Computed values

Formula; System; Method; Remark; Ru-C bond length in the transition state (breaking bond) [angstrom]; Rigid-slab imaginary frequency at the first-order saddle point, given as a positive number [cm⁻¹]; net adsorbate charge at the transition state from Bader analysis [e]; ZPE correction to the forward barrier [eV]
reaction RuO(cymene)* → RuO* + cymene* on Ru(10-11); cymene: p-cymene; rev-vdW-DF2; the barrier may be far too high, as the path may not begin at the reactant's lowest pose; 2.57; 73; -0.80; -0.01